With PBEsol, we obtain for silver copper sulfide (AgCuS) (space group No. 63) a ΔHf of -0.10 eV/atom. With HSE06, we obtain for a (110) slab of zinc blende gallium arsenide (film thickness 22.0 Å) a calculated energy gap of 1.49 eV. Experiment gives bulk GaAs (zincblende, F-43m) a band gap of 1.4 eV. Calculations on ordered CdBiO2Br0.5Cl0.5 (space group No. 6) with optB86b-vdW yield a calculated energy gap of 2.76 eV. With r2SCAN, we obtain for a neutral Rh-on-Ca antisite in CaRh2 (space group Fd-3m) (24-atom cell) an average outward displacement of the defect's nearest neighbors of -0.107 Å and a largest host-atom relaxation distance of 0.124 Å. Calculations on a (100) slab of ordered Si0.5Ge0.5 (space group No. 51) (H-terminated 7.9 Å slab) with PBE yield an E_surf with the bulk solid and H2 molecules as reference states of 0.231 J m-2. Calculations on a (001) slab of rock salt scandium nitride (space group No. 225) (film thickness 13.6 Å) with PBE+D2 yield a calculated energy gap of 0.00 eV. Measurements on bulk ScN (Fm-3m) find a band gap of 0.9 eV. Calculations on a nanosheet of CdCl2-type nickel iodide (2 layers thick) with PBE+D3(BJ) (remark: not the ground state) yield a largest atomic spin magnetic moment of 1.229 Bohr magnetons. Calculations on a (10-10) slab of diniobium carbide (Nb2C) (space group No. 164) (film thickness 5.4 Å) with PBE yield a DOS near EF (about ±0.2 eV) of 1.041 states/eV per atom. With PET-OMAD-S+D3(BJ) (machine-learned potential), we obtain for the (11-20) surface of ZnHgTe2 (space group R3m) (6.8 Å film) a surface formation energy of 0.46 J m-2. Calculations on a (11-20) slab of hexagonal perovskite cesium magnesium chloride (film thickness 11.2 Å) with HSE06@PBE yield an IP of 7.78 eV. With r2SCAN, we obtain for the point defect Zn_Tl in thallium bismuth telluride (TlBiTe2) (space group No. 166) (1 in every 7 substituted) (remark: doubtful) a total magnetic moment per cell of 0.250 Bohr magnetons and a largest atomic spin magnetic moment of 0.067 Bohr magnetons. With GFN1-xTB (tight binding), we obtain for PbGeSi4N8 (space group No. 6) (remark: doubtful: the cell and its end members may not have kept one structure) a ΔH_mix relative to GeSi2N4 (Pm) and PbSi2N4 (Pm) of -9.756 meV atom⁻¹. With r2SCAN+D3(BJ), we obtain for TiW2ReS8 (space group No. 25) a calculated energy gap of 0.00 eV. Calculations on a (100) slab of ordered Ge0.5Si0.5O2 (space group No. 65) (film thickness 9.1 Å) with HSE06@PBE yield a conduction band minimum below the vacuum level of 4.59 eV. With r2SCAN, we obtain for a (010) slab of TaVO5 (space group No. 11) (film thickness 7.5 Å) a calculated smallest valence-to-conduction band gap at the same k-point of 2.094 eV. Calculations on a nanosheet of Pt3Se2S4 with r2SCAN yield an IP of 6.38 eV.